[PET-OMAD-S+D3(BJ) (machine-learned potential)] Al3P2As in Imm2 (remark: without LO-TO splitting): highest zone-center phonon = 443 cm⁻¹